DFT results

When a surface W atom (bonded to 10 W, and to F of the adsorbate; 0.1 Å above the adsorbate-free surface's top heavy atom; one of 3 alike) beside intact adsorbed SiF4 on adsorbate-free W(110) (at a coverage of 0.88/nm²) is calculated with r2SCAN+rVV10 (remark: partly dissociated, with a bond stretched by over 18%; at best metastable, as a reacted form is lower), the shortest bond length W-W is 2.70 Å, the longest bond length W-W is 3.21 Å and the bond length W-F (to the adsorbate) is 2.12 Å.